DFT results

* amorphous multicomponent oxide with In, Ga and Zn cations in a mole ratio of 1:3:6, O atom (bonded to 1 Ga and 2 Zn; to 1 Ga and 3 Zn without the defect; 2.81 Å from the defect) at an O vacancy holding one H (charge -1; as H on metal; the missing O was bonded to 1 Ga and 3 Zn; nearest metals Zn at 1.7 Å, Ga at 1.8 Å, Zn at 2.1 Å, Zn at 2.1 Å and Ga at 3.4 Å): r2SCAN (remark: such values missed their lab check; a learned potential made the glass; it may ionize in a larger cell; metals trap two of the electrons, and in HSE06 such forms are almost never as stable as charge +1) ¹⁷O C_Q 4.21 MHz, asymmetry parameter η of the electric field gradient tensor 0.32
* amorphous gallium-zinc oxide (1:1 Ga:Zn), O atom (of a hydroxyl; neighbours Ga at 1.95 Å (which has 5 O), Zn at 2.07 Å (5 O); H at 0.976 Å; 0.98 Å from the defect) at an O vacancy holding two H (charge +2; as one H on metal and a hydroxyl; the missing O was bonded to 2 Ga and 1 Zn; nearest metals Ga at 1.5 Å, Zn at 2.4 Å, Ga at 2.5 Å, Zn at 3.1 Å and Zn at 3.3 Å): LAK ΔSCF on r2SCAN geometries (remark: a learned potential made the glass; without the cell's charged background, about 0.2 eV higher per unit of positive charge) O 1s XPS binding energy shift vs. the mean over O atoms in the defect-free film 1.38 eV
* alpha-quartz silicon(IV) oxide, complex formed by hafnium on the silicon site and zirconium on the silicon site (HfSi–ZrSi), charge +1, spin 1/2, about C1 symmetry, nucleus: O with 1 Si at 1.62 Å and 1 Zr at 1.90 Å, 2.52 Å from the atom with the most spin: HSE06 p-orbital spin population in the atom's PAW sphere 0.037 electrons
* an extra Ni atom in amorphous Zn2SiO4, charge +2, mean over cells: r2SCAN (remark: a learned potential made the glass) atoms-in-molecules charge of Ni at the migration TS 1.27 e, total spin magnetic moment at the top of the migration barrier 2 Bohr magnetons, shortest interatomic distance to Ni at the migration transition state 1.93 Å, saddle-point strain energy of the amorphous network during migration 4.70 eV